Simulation summary

1. HfVCo₄ (F4̄3m), Zr_Hf defect, 1 in 4: HSE mean density of states in a window of roughly ±0.4 eV centred on E_F 0.421 states/eV per atom, spin polarisation near the Fermi level -22.56 %, maximum site-projected spin moment 1.697 μB
2. B₁₃C₂ (R3̄m), N_B defect (next to 6 B), 7.69% N: HSE mean density of states in a window of roughly ±0.4 eV centred on E_F 0.061 states/eV per atom
3. Co₅Ge (Cmmm), Vac_Co (q = 0) defect (site 1 of 3), 36-atom cell: r²SCAN mean density of states in a window of roughly ±0.4 eV centred on E_F 0.762 states/eV per atom, spin polarisation near the Fermi level -58.10 %, net μ_spin per cell 49.78 μB, maximum site-projected spin moment 1.927 μB
4. CrNi₆Sn (P4/mmm): GGA-PBEsol mean density of states in a window of roughly ±0.4 eV centred on E_F 1.013 states/eV per atom, spin polarisation near the Fermi level 40.51 %, maximum site-projected spin moment 1.636 μB
5. TaSn₂S₄Se₂ (C2/m), Ta_Sn (q = 0) defect, 27-atom cell: vdW-DF mean density of states in a window of roughly ±0.4 eV centred on E_F 0.314 states/eV per atom
6. PdAl₂ (Fm3̄m), Ru_Al defect, 1 in 32: optB88-vdW (remark: doubtful) mean density of states in a window of roughly ±0.4 eV centred on E_F 0.402 states/eV per atom
7. CrB-type ScSi, Bi_Sc defect, 25% Bi: GGA-PBEsol mean density of states in a window of roughly ±0.4 eV centred on E_F 0.511 states/eV per atom
8. Ru2CoNiAl4 (P4/mmm), Mn substituting for Ru (site 1 of 2), 1 in 8: MS-PBEl mean density of states in a window of roughly ±0.4 eV centred on E_F 0.278 states/eV per atom, spin polarisation near the Fermi level -12.77 %, net μ_spin per cell 2.176 μB, maximum site-projected spin moment 2.347 μB